Calculated properties

| Compound | Space group | System | Theory | Result |
|---|---|---|---|---|
| CuAuSi (110) surface | #216 | 6.1 Å film | DFT-PBEsol | density of states within about 0.2 eV of the Fermi level 0.417 states/eV per atom |
| Zr2Ir | I4/mcm | (101) surface, 6.4 Å film | DFT (LDA) | density of states within about 0.2 eV of the Fermi level 1.212 states/eV per atom |
| CuHfSc (100) surface | #129 | 6.3 Å film | WC | density of states within about 0.2 eV of the Fermi level 1.360 states/eV per atom |
| Ga$_5$IrZr$_3$ | #189 | - | HISS | density of states within about 0.2 eV of the Fermi level 0.271 states/eV per atom |
| Sc5ZrP6 | C2/m | (010) surface, 11.1 Å film | BEEF-vdW | density of states within about 0.2 eV of the Fermi level 0.251 states/eV per atom |
| Zr2W2C3 | R-3m | (11-20) surface, 6.3 Å film | DFT-PBEsol | density of states within about 0.2 eV of the Fermi level 0.531 states/eV per atom |
| CoPtGe | #156 | - | DFT-HSE06 | density of states within about 0.2 eV of the Fermi level 0.281 states/eV per atom; spin polarisation near the Fermi level -27.79 %; largest spin moment on one atom 1.985 μB |
| BiTiSe$_2$ | #187 | - | DFT-PBEsol | density of states within about 0.2 eV of the Fermi level 0.680 states/eV per atom; mean Fermi velocity 4.139 10⁵ m/s; largest spin moment on one atom 0.203 μB |
| NiTaSi (100) surface | #62 | 6.2 Å film | DFT-PBEsol | density of states within about 0.2 eV of the Fermi level 0.938 states/eV per atom |
| Sn$_2$Sc$_6$O | #164 | - | r2SCAN+D3(BJ)-ATM | density of states within about 0.2 eV of the Fermi level 1.151 states/eV per atom |
| IrY$_3$ (010) surface | #62 | 13.8 Å film | DFT-HSE06 | density of states within about 0.2 eV of the Fermi level 0.899 states/eV per atom |
| Al$_5$GaNi$_6$ (010) surface | #65 | 18.3 Å film | DFT (LDA) | density of states within about 0.2 eV of the Fermi level 0.453 states/eV per atom |
| Sc$_5$AsSe$_4$ (100) surface | #71 | 3.8 Å film | DFT-PBEsol | density of states within about 0.2 eV of the Fermi level 0.934 states/eV per atom |
| La$_2$Ag$_2$SiSn | #156 | - | DFT-PBEsol | density of states within about 0.2 eV of the Fermi level 0.206 states/eV per atom; shear modulus (Hill average) 39.35 GPa; Young's modulus (Hill average) 100.5 GPa; elastic constant C11 146.2 GPa; elastic constant C12 65.67 GPa; elastic constant C13 53.33 GPa |
| CuAg$_7$ (100) surface | #65 | 7.8 Å film | DFT-HSE06 | density of states within about 0.2 eV of the Fermi level 0.220 states/eV per atom |
| PtLaGe$_2$ | #63 | - | DFT-r2SCAN | density of states within about 0.2 eV of the Fermi level 0.340 states/eV per atom |
| Sn$_2$AuLi$_2$ | #141 | - | r2SCAN+SOC | density of states within about 0.2 eV of the Fermi level 0.254 states/eV per atom |
| CoMnNbHf (110) surface | #216 | 6.5 Å film | DFT-HSE06 | density of states within about 0.2 eV of the Fermi level 0.466 states/eV per atom; spin polarisation near the Fermi level -19.12 %; largest spin moment on one atom 4.036 μB |
| InPt$_2$Ca$_2$ (010) surface | #15 | 11.3 Å film | r2SCAN+SOC | density of states within about 0.2 eV of the Fermi level 0.435 states/eV per atom |
| SnSiTe$_3$ | #162 | - | r2SCAN+rVV10 | density of states within about 0.2 eV of the Fermi level 0.377 states/eV per atom |
| CaSr$_8$ (001) surface | #139 | 11.8 Å film | BEEF-vdW | density of states within about 0.2 eV of the Fermi level 1.340 states/eV per atom |
| LiMoOsAl | F-43m | (110) surface, 10.6 Å film | vdW-DF-cx | density of states within about 0.2 eV of the Fermi level 0.636 states/eV per atom |
| V-Mo-Cr compound V2MoCr | Fm-3m | (110)-oriented surface, 8.4 Å thick | MS0 | density of states within about 0.2 eV of the Fermi level 1.055 states/eV per atom |
| Y3C | R-3m | (11-20) surface, 3.5 Å film | optB88-vdW | density of states within about 0.2 eV of the Fermi level 1.188 states/eV per atom |